r2SCAN meta-GGA run on Bi3CdLi3Mg2Pt3 in I-4m2 finished: magnetic moment per atom = 0.00 μB per atom
an independent-particle absorption spectrum (r2SCAN+U, shifted to HSE06's gap) run on CrLiO4Pd in P4122, gap: HSE06, wavelength: 589, thickness: 200 finished: calculated offset of the absorption edge above Eg = 0.15 eV, refractive index at 589 nm = 2.57, birefringence at 589 nm = 0.054
r2SCAN meta-GGA run on Pd3Pt5Se8 in P2/m, temperature: 300, grain: 50 (remark: without scattering by electrons) finished: highest principal lattice thermal conductivity (LTC) at room temperature from an r2SCAN phonon BTE calculation = 13.20 W/(m·K), κL (avg., isotopically pure, 300 K, r2SCAN-BTE) = 12.84 W/(m·K), κ_lat along the a axis at room temperature from the phonon Boltzmann equation in r2SCAN = 12.61 W/(m·K), κL along b at room temperature (r2SCAN, phonon BTE) = 12.28 W/(m·K), κL,c(300 K) from DFT (r2SCAN) + phonon BTE = 12.96 W/(m·K)
DD-RSH-CAM with spin-orbit coupling run on AsGa3S3 in R3m finished: calculated smallest vertical gap relative to the band gap Eg, both from DD-RSH-CAM = 0.02 eV
Slack's formula on r2SCAN+U's elastic constants run on Ba3Ni2O6 in R-3c finished: Slack-model lattice thermal conductivity κL at room temperature = 3.1 W/(m·K)
r2SCAN+rVV10 run on GePb3STe3 in R3m finished: formation energy = -0.37 eV atom⁻¹
HSEsol run on AuP3Si2 in Cc finished: calculated Eg^dir = 0.69 eV, calculated Eg^SOC = 0.65 eV, calculated density = 5.13 g/cm3, ΔE vs. competing phases = 20 meV atom⁻¹
r2SCAN meta-GGA run on GaN4PSi in I212121 finished: calculated density = 4.42 g/cm3, ΔE vs. competing phases = 102 meV atom⁻¹, cohesive energy per atom = 5.05 eV atom⁻¹
HSE06 hybrid DFT run on O8PtSn3 in Cmmm finished: calculated energy band gap = 2.86 eV
r2SCAN meta-GGA run on CdGeLi3P3 in Cc, (13-1) surface (remark: may be polar) finished: surface energy per unit area = 0.65 J m⁻²
r2SCAN meta-GGA run on N4NbZr3 in Pm-3m finished: calculated energy band gap = 0.00 eV
r2SCAN meta-GGA run on Mo3Re2Tc3 in R32 finished: magnetic moment per atom = 0.00 μB per atom